Compound & Symmetry & System & Method & Result \\
\hline
monoclinic ZnGaInO4 & No. 10 & substitutional tungsten on the indium site complexed with the zinc vacancy, Ga and Zn ordered in rows, charge +1, on the In site with 6 O at 2.17 to 2.23 Å, atom: W with 7 O at 1.82 to 2.39 Å, part of the defect & r2SCAN meta-GGA & ground-state Bader charge of W 3.00 e \\
quartz (SiO2) & No. 154 & nitrogen interstitial, charge 0, spin 1/2, about C1 symmetry, nucleus: O with 2 Si at 1.60 to 1.61 Å, 2.65 Å from the atom with the most spin & HSE06 hybrid DFT & ¹⁷O HFC principal value Aii (lowest in magnitude) -4.44 MHz; principal component of A(¹⁷O) with the second-largest magnitude -4.47 MHz; largest-magnitude principal value of the ¹⁷O hyperfine tensor -9.40 MHz; core spin-polarisation contribution to A_iso(¹⁷O) 0.96 MHz \\